Calculated properties

β-Ga2O3 (C2/m) with Ta on 8.33% of the Ga sites (3.2×10²¹ cm⁻³), periodic array of neutral dopants, site beside 6 O, at the undoped r2SCAN lattice, site symmetry m, no spin-orbit coupling by r²SCAN (remark: not checked against measurements; dopant states pin the Fermi level, so the carrier count is an estimate) → lowest maj.-spin Ta d-level centroid in the CB, E − E_VBM 3.71 eV, minimum energy of the lowest spin-majority Ta d level in the CB, measured from the valence band maximum 3.32 eV, top of the lowest majority-spin Ta d level in the conduction band above the valence band edge 3.86 eV, fractional occupation of the lowest-energy majority-spin Ta d level in the CB 100 %, localisation on the Ta atom of the lowest majority-spin Ta d band in the conduction band 75 %